First-principles data

Formula, Space group, Case, Method, Remark, Maximum zone-center phonon frequency (no LO-TO splitting) [cm⁻¹]
Mg2Pb3S5, R-3m, -, DFT-r2SCAN, without LO-TO splitting, 324
Al4PAsSb2, Pmm2, -, DFT-r2SCAN, without LO-TO splitting, 401
rhombohedral Mo4Se3, R-3m, on the lattice of Bi4Se3, r2SCAN+rVV10, without LO-TO splitting, 187
tetragonal LaAgTe, P4/nmm, +1.5% uniaxial strain along [100], HISS, without LO-TO splitting, 144
orthorhombic CsAuS, Cmcm, -, DFT-PBEsol, without LO-TO splitting, 329
LiLa2C3O9F, P-6m2, -, DFT-PBEsol, without LO-TO splitting, 1463
orthorhombic BaAl2Se4, Ama2, -, r2SCAN+D4, without LO-TO splitting, 398
Sr4AsBiO, I4mm, on the lattice of Sr4SbBiO, DFT-PBEsol, without LO-TO splitting, 295
Sr2Ir2AlSi, P4mm, "-4.5% biaxial strain in the (001) plane, other dimensions held", HSE12, without LO-TO splitting, 411
triclinic tungsten thiotetrachloride, P-1, at 2 GPa, rVV10, without LO-TO splitting, 543
ZrCu2Ni2Ga, Imm2, -1% biaxial strain in the (001) plane, DFT-PBEsol, without LO-TO splitting, 381
Sr2SeTe, R-3m, -, DFT-PBEsol, without LO-TO splitting, 157